DFT results

* surface reaction SiHF2* → SiHF* + F* on the Ni-terminated δ-Ni2Si(100) surface (axes b < a < c): r²SCAN+rVV10//rev-vdW-DF2 (remark: the same calculation in rev-vdW-DF2 missed its lab check) activation barrier from the adsorbed reactant 1.05 eV